First-principles data

A neutral Sc vacancy in YSc2N [R-3m] (36-atom cell, from the pure elements) was studied in PBEsol, where its formation energy E_f equals 3.05 eV.
Mn2Fe2Co3 [Imm2] was studied in MACE-MPA-0 (machine-learned potential), where its enthalpy of formation equals 0.06 eV atom⁻¹.
Within HSE06, Mg14AgIn [P4/mmm] is found to have a mean density of states in a window of roughly ±0.4 eV centred on EF of 0.371 states/eV per atom.
The (010) surface of SrLaCuSe3 [P21/m] (10.3 Å film) was studied in WC, where its IP equals 4.82 eV.
SrCoSi [P4/nmm] was studied in r2SCAN, where its lattice constant a equals 3.892 angstrom and its lattice constant c equals 9.063 angstrom.
Within HSE06, P-site Bi (BiP) (6-fold site) in tungsten diphosphide (WP2) [C2/m] (1/24 substitution) is found to have a mean density of states in a window of roughly ±0.4 eV centred on EF of 0.220 states/eV per atom.
Hf-site W (WHf) in tetragonal hafnium oxide (25% W-doped) was studied in WC, where its total spin magnetic moment of the cell equals 2 Bohr magnetons and its maximum local spin moment equals 1.417 Bohr magnetons.
A neutral Cs monovacancy (VCs) (next to 2 Br and 4 Cl) in ordered CsCl0.75Br0.25 [Pm-3m] (pure-element reservoirs, 32-atom supercell) was studied in r2SCAN, where its formation energy E_f equals 5.57 eV.
Within HSE06, the Zr6MoRh (100) surface [I4/mmm] (slab thickness = 11.6 Å) (remark: doubtful: it includes the strain energy of another functional's geometry) is found to have a surface formation energy of 1.66 J/m^2.
Within HSE06, Mo substituting for Hf (site 3 of 4) in Hf7C2N5 [I4/mmm] (14.3% Mo) is found to have a mean density of states in a window of roughly ±0.4 eV centred on EF of 0.254 states/eV per atom.
SrAgCuGe2 [F222] was studied in TM, where its mean density of states in a window of roughly ±0.4 eV centred on EF equals 0.338 states/eV per atom.
the Mg2PbS3 (11-20) surface [P-3m1] (slab thickness = 3.8 Å) was studied in r2SCAN, where its calculated band gap equals 3.07 eV.